rev-vdW-DF2 run on Ni(CO)4 on Ni/Si-terminated NiSi(111) with 5.2 preadsorbed Cl atoms/nm², A = 1.16 nm² (remark: an adsorbed state may be short-lived) finished: internal Ni-C bond length of the adsorbate = 1.81 angstrom, internal C-O bond length of the adsorbate = 1.15 angstrom